First-principles data

Q: What does DFT-r2SCAN give for a slab model of the (11-20) surface of Zr3C (thickness of about 8 Å, with substitution of the outermost Zr by Ta)?
A: The vacuum work function is 3.5 eV.

Q: What does HSEsol give for Pt5In (100) (#12) (d_slab = 9.2 Å)?
A: The vacuum work function is 5.5 eV.